Simulation summary

## LuYGeAs (space group R3m)
r2SCAN+rVV10 results
ΔE_f: -1.25 eV/atom

## Pa2SnN2 (space group I4/mmm)
r2SCAN results
volume: 19.2 Å³ per atom